Calculated properties

When a C dangling bond (backed by three Si) near the interface of SiO2 on the polar faces of 4H-SiC (0.8 Å into the 4H-SiC from interface 2, the C face, (000-1), of 4H-SiC against SiO2, total charge +1, reaction: among the atoms of C-H + H in a bond of the channel, a step that breaks C-H and Si-H and forms C-H and C-Si) is calculated with r2SCAN + transition-state theory with a kT/h prefactor (remark: one path at one site in one model; a more direct path may be much lower; the products have a lower arrangement; the same calculation in HSE06 missed its lab check), the log10 k_−1 (k_−1 in s⁻¹, reverse step, ZPE-corrected) at 125 °C is 3.4 and the log10 k_−1 (k_−1 in s⁻¹, reverse step, ZPE-corrected) at 400 °C is 7.5. We ran rev-vdW-DF2 on C2H4_ad → 2 CH2_ad on Al/Rh-terminated RhAl(110) (remark: this method missed its lab check) and found that its activation energy from the adsorbed reactant is 1.91 eV and its E_TS relative to the gas-phase reactant is 0.81 eV.